* reduced-density amorphous InGaZnO₄ (ρ = 5.24 g cm⁻³), O atom (neighbours Zn at 1.95 Å (which has 4 O), Zn at 1.95 Å (4 O), In at 2.16 Å (5 O), In at 2.29 Å (4 O); 4.57 Å from the defect) at an O vacancy holding one H (charge 0; as H on metal; the missing O was bonded to 1 In, 1 Ga and 1 Zn; nearest metals Zn at 1.9 Å, In at 2.3 Å, Ga at 3.2 Å, In at 3.7 Å and In at 3.8 Å): LAK on r2SCAN geometries (remark: a learned potential made the glass; it may ionize in a larger cell; this form is never the stable one in HSE06) spin-up minus spin-down s-electron count in the atomic PAW sphere 0.010 electrons, spin-up minus spin-down p occupancy of the atom's PAW sphere 0.008 electrons
* a-SiO₂ (4.1 OH/nm²), reaction [CHO2]* + HfCp(NMe2)3 → NMe2* + [CHO2]Hf(C5H5)(NMe2)2 (HfCp(NMe2)3 = (cyclopentadienyl)tris(dimethylamido)hafnium) at a full inhibitor layer of HCOOH (bound by HCOOH + OH* → CHO2* + H2O; 4.1 per nm²), 1.45 nm² cell, gas at 10 Pa: transition-state theory on optB88-vdW//r2SCAN+rVV10 (remark: not checked against measurements; one patch of a glass that a learned potential made; the slab has a lower form; with estimated vibrations) Arrhenius activation energy of the reaction from the adsorbed state at 250 °C 1.52 eV, log k (base 10, k in s⁻¹) for the surface reaction from the adsorbed state at 250 °C -5.3, log10 of the back-reaction rate constant in s⁻¹ at 250 °C 2.6, log10 of the probability of reaction per gas-surface collision at 250 °C -16.9
* Cl adsorbed on clean Mo(110), coverage 10.7 nm⁻², reaction 1/2 Cl2(g) → Cl(surface), 0.84 nm² cell: RPBE//r2SCAN+rVV10 (remark: r2SCAN+rVV10 missed its lab check) average reaction energy from zero to this coverage -1.93 eV, mean energy of reaction for raising the coverage from 7.2 per nm² to this value -1.03 eV
* amorphous Ga2O3, Ga atom (neighbours O at 1.86, 1.86, 1.89 and 1.90 Å; nearest metal Ga at 2.90 Å; 2.35 Å from the defect) at interstitial H (charge 0; as a hydroxyl; nearest metals Ga at 2.4 Å, Ga at 2.6 Å, Ga at 2.6 Å, Ga at 3.2 Å and Ga at 3.2 Å): HSE06 on r2SCAN geometries (remark: not checked against measurements; a learned potential made the glass; this method's Ga and In couplings were 30 to 70% too small in two measured radicals; the isotropic part lacks core polarization; this form is never the stable one in HSE06) ⁶⁹Ga Fermi-contact hyperfine constant 67.7 MHz, ⁶⁹Ga hyperfine tensor principal component with the smallest absolute value 65.0 MHz, ⁶⁹Ga hyperfine tensor eigenvalue of second-largest magnitude 65.9 MHz, largest-magnitude principal component of the gallium-69 hyperfine interaction 72.1 MHz
* a-Si₃N₄ surface bearing 4.3 NH₂ groups and 4.3 NH groups per nm², 1,3-diisopropylimidazol-2-ylidene adsorbed, 2.33 nm² cell: transition-state theory on rev-vdW-DF2//r2SCAN+rVV10 (remark: not checked against measurements; one patch of a glass that a learned potential made; the slab has a lower form) activation energy of non-dissociative desorption at 250 °C (Arrhenius) 0.92 eV, base-10 logarithm of the rate constant for desorption of the intact molecule in s⁻¹ at 150 °C 6.5, base-10 logarithm of the rate constant for desorption of the intact molecule in s⁻¹ at 250 °C 8.7, base-10 logarithm of the rate constant for desorption of the intact molecule in s⁻¹ at 350 °C 10.1, base-10 logarithm of the rate constant for desorption of the intact molecule in s⁻¹ at 450 °C 11.1
* ruthenium (P6₃/mmc, No. 194), bound vacancy–boron pair, B next to 8 Ru: PBEsol on rescaled r2SCAN geometries (remark: not checked against measurements) interstitial B–vacancy binding energy without zero-point correction (positive = attractive) 2.07 eV, trapping energy of interstitial boron at the vacancy (positive if trapping is favourable, including r2SCAN zero-point energy) 2.16 eV
* formation of SiHCl₂SiHI₂ from SiH₂I₂ and SiCl₂ via gas-phase insertion: ωB97M-V//ωB97X-D3(BJ) (remark: this method missed its lab check on activation energies) activation enthalpy ΔH‡ at 298 K for the singlet pathway from isolated reactants 72.9 kJ mol⁻¹
* gaseous SiMe(OSiMe3), name: methyl(trimethylsiloxo)silicon: ωB97M-V//ωB97X-D3(BJ) (remark: not checked against measurements) EA_adiab 0.10 eV
* amorphous Al2O3 with 7.2 OH per nm², O atom (bonded to H and C, and to Al of the surface) of intact adsorbed BuOH, coverage 0.90 per nm²: r2SCAN ΔSCF on r2SCAN+rVV10 geometries (remark: not checked against measurements; one small patch, and a learned potential made the glass; the surface is metastable, as it has a lower form) core-level O 1s binding-energy shift (relative to O bonded to H and C in gaseous BuOH) 0.85 eV, initial-state part of the O 1s shift (relative to O bonded to H and C in gaseous BuOH) 2.09 eV, final-state (screening) part of the O 1s shift (relative to O bonded to H and C in gaseous BuOH) -1.24 eV
* diamond cubic silicon (Fd3̄m, No. 227), Se–B defect pair (Se_Si–B_Si), charge +1, atom: Se with 1 B at 2.46 Å and 3 Si at 2.50 Å, part of the defect: HSE06 ΔSCF on r2SCAN geometries (remark: such values missed their lab check, which had only other elements; one k-point can split like atoms by about 0.3 eV; less sure, as charge may have moved towards the hole) Se 3d core-level shift with respect to Se_Si in the 0 charge state 0.93 eV
* t-HfO₂ (112) slab in vacuum (P42/nmc, 8 cation layers), indexed on a 3.6 × 3.6 × 5.2 Å cell, with 1 NH3 taken up on each face per 36 Å² cell: one-shot HSE06 on r2SCAN+rVV10 orbitals and geometries (remark: not checked against measurements; it may have no barrier to the lower form; sensitive to the arrangement of H; only metastable) Δ(E_vac − E_VBM) relative to the bare film (bulk VBM, mean of the two faces) 1.17 eV
* the reaction Al(N(CH3)2)Cl* → AlCl* + N(CH3)2* on Al/Co-terminated CoAl(110): rev-vdW-DF2 (remark: this method puts whole depositions too far uphill) reaction energy for separately adsorbed reactants and products 0.18 eV
* rupture of the Ga–O bond of Ga(OH)₂(H₂O)-OGa(OH)₂(H₂O) (a molecular model of Ga₂O₃) on attack by acetic acid in water, 3 further explicit waters, etchant at 1 mol/L, a path on which the metal first binds the new group: LC-ωPBE-D3(BJ)/SMD//B3LYP-D4 (remark: this method missed its lab check; the metal has fewer neighbors than in many solids, so may react far more easily than its film; the metal may hold too few waters; ωB97M-V's barriers on metals are below measured ones; forms with a further bridge, which can be much lower, were left out) activation free energy at 25 °C (largest rise from the reactants or any earlier minimum) 42.5 kJ mol⁻¹, log10 of the Eyring rate constant per bond (s⁻¹) at 25 °C and 1 M etchant 5.4
* P21/c monoclinic phase of ZrO₂ with Sc dopants on 3.12% of cation sites and Ta co-dopants on 3.12%, stress-free, one quasi-random Zr30ScTaO64 cell: DFT (PBEsol) (remark: not checked against measurements) ΔE vs. Pca2_1 -53.6 meV per formula unit
* Si₀.₅Ge₀.₅(100)-(2×1) with one F per dimer atom, etch step (*Si)SiF3 + F2(g) → *SiF + SiF4(g) (F2 breaking the last Si-Si back bond; once the site has reacted with 2 F2), at a site where one Si atom starts bonded to F at 1.56, F at 1.59, F at 1.60, Si at 2.34 Å, 1.22 nm² cell: rev-vdW-DF2//r2SCAN+rVV10 (remark: not checked against measurements; one random arrangement of the alloy) adsorption energy before reaction (negative if bound) -0.12 eV, ΔE_rxn (separated reactants → separated products) -7.39 eV
* the aqueous cleavage of the Ge-H bond of GeH(SiH3)2-H (a cluster model of SiGe) by F⁻, 3 further explicit waters, etchant at 1 mol/L, an alternative to the lowest path found, direct path with no adduct: ωB97M-V/C-PCM//B3LYP-D4 (remark: this method missed its lab check; ωB97M-V's barriers for Ge and SiGe are far above those from measured etch rates) activation free energy at 25 °C (largest rise from the reactants or any earlier minimum) 183.9 kJ mol⁻¹